rev-vdW-DF2 predicts that an ordered monolayer of the phosphonic acid C11H26NO3P (R-PO(OH)2 → RPO3H* + ½ H2, R = 11-aminoundecyl) on bare Mo(110) (3.58 molecules per nm², 1 per cell) (remark: this kind of calculation missed its lab check; such tilts were far too large) has a tail-group tilt (from surface normal) of 53 °.